DFT results

CrRu5Si4 in P4/mmm was studied in PET-OMat-S (machine-learned potential) (remark: not the ground state; without LO-TO splitting), where its highest zone-center phonon frequency equals 466 cm-1.